Computed values

CaFe2O2(AsO4)2 [C2/m] was studied in r²SCAN+U, where its closest As–O contact distance equals 1.64 Å, its closest Fe–O contact distance equals 1.81 Å and its closest Ca–O contact distance equals 2.39 Å.
TlNiGaO4 [Imma] was studied in r²SCAN+U, where its closest Ga–O contact distance equals 1.88 Å, its closest Ni–O contact distance equals 2.07 Å and its closest Tl–O contact distance equals 2.23 Å.
FeCoIr [#107] was studied in DFT-r2SCAN, where its closest Fe–Co contact distance equals 2.45 Å and its closest Fe–Ir contact distance equals 2.57 Å.
Within r²SCAN+U+rVV10, Rb2SrMnI6 [#148] is found to have a closest Mn–I contact distance of 2.91 Å, a closest Sr–I contact distance of 3.23 Å and a closest Rb–I contact distance of 3.63 Å.
Within DFT-r2SCAN, Mg5IrPt4 [P4/mmm] is found to have a closest Mg–Ir contact distance of 2.67 Å and a closest Mg–Pt contact distance of 2.70 Å.
Within r²SCAN+rVV10, CaSnI4 [#10] is found to have a closest Ca–I contact distance of 3.13 Å and a closest Sn–I contact distance of 3.18 Å.
MgMn5Cl12 [#12] was studied in r²SCAN+U+rVV10, where its closest Mg–Cl contact distance equals 2.51 Å and its closest Mn–Cl contact distance equals 2.54 Å.
ordered Rb0.5Li0.5ReO4 [#12] was studied in DFT-r2SCAN, where its closest Re–O contact distance equals 1.72 Å, its closest Li–O contact distance equals 2.02 Å and its closest Rb–O contact distance equals 2.85 Å.
Cs2CaGeBr6 [#225] was studied in r²SCAN+rVV10, where its closest Ge–Br contact distance equals 2.76 Å, its closest Ca–Br contact distance equals 2.83 Å and its closest Cs–Br contact distance equals 3.96 Å.
ordered W0.75Mo0.25 [#123] was studied in DFT-r2SCAN, where its closest W–Mo contact distance equals 2.74 Å and its nearest-neighbour W–W distance equals 2.74 Å.
CaScF5 [#71] was studied in DFT-r2SCAN, where its closest Sc–F contact distance equals 1.99 Å and its closest Ca–F contact distance equals 2.18 Å.
Within DFT-r2SCAN, ordered LaIn0.25Al0.75 [#166] is found to have a closest La–Al contact distance of 3.27 Å and a closest La–In contact distance of 3.36 Å.
Within DFT-r2SCAN, YbNiGe [Pnma] is found to have a closest Ni–Ge contact distance of 2.44 Å and a closest Yb–Ni contact distance of 2.88 Å.
Within DFT-r2SCAN, In4GaBi [#123] is found to have a nearest-neighbour In–In distance of 3.09 Å, a closest In–Ga contact distance of 3.18 Å and a closest In–Bi contact distance of 3.33 Å.
La2RuRh3Sb4 [#115] was studied in DFT-r2SCAN, where its closest Rh–Sb contact distance equals 2.60 Å, its closest Ru–Sb contact distance equals 2.65 Å and its closest La–Sb contact distance equals 3.44 Å.
WMo2Se2S4 [#187] was studied in r²SCAN+rVV10, where its closest Mo–S contact distance equals 2.41 Å and its closest W–Se contact distance equals 2.51 Å.
Within DFT-r2SCAN, Bi2CmTiNbO9 [P21] is found to have a closest Ti–O contact distance of 1.79 Å, a closest Nb–O contact distance of 1.85 Å, a closest Bi–O contact distance of 2.18 Å and a minimum Cm–O interatomic distance of 2.34 Å.
Ta6W5Al [#71] was studied in DFT-r2SCAN, where its closest Ta–W contact distance equals 2.76 Å and its closest Ta–Al contact distance equals 2.82 Å.
GdCuOS [#129] was studied in DFT-r2SCAN, where its closest Gd–O contact distance equals 2.26 Å and its closest Cu–S contact distance equals 2.39 Å.
Within DFT-r2SCAN, Hf2In3 [#43] is found to have a closest Hf–In contact distance of 2.94 Å and a nearest-neighbour In–In distance of 3.00 Å.
AsP2BrO8 [C2/m] was studied in DFT-r2SCAN, where its closest P–O contact distance equals 1.49 Å, its closest As–O contact distance equals 1.80 Å and its closest Br–O contact distance equals 2.03 Å.
Within r²SCAN+rVV10, antimony(III) oxide [#227] is found to have a closest Sb–O contact distance of 1.98 Å.
Y2Cu3Ag [#99] was studied in DFT-r2SCAN, where its nearest-neighbour Cu–Cu distance equals 2.77 Å, its closest Y–Cu contact distance equals 2.78 Å and its closest Cu–Ag contact distance equals 2.81 Å.
Within r²SCAN+rVV10, RbTlPaBr6 [#163] is found to have a closest Pa–Br contact distance of 2.81 Å, a closest Tl–Br contact distance of 3.30 Å and a closest Rb–Br contact distance of 3.41 Å.